rhombohedral InGaZnO₄ [No. 160], N_O (next to 1 Ga and 3 Zn), 1/16 substitution by GGA-PBEsol (remark: doubtful: it includes the strain energy of another functional's geometry) → substitution energy 4.69 eV
Pt2Bi3Sb [R-3], Al substituting for Sb, 1 in 4 by GGA-PBEsol → substitution energy 0.61 eV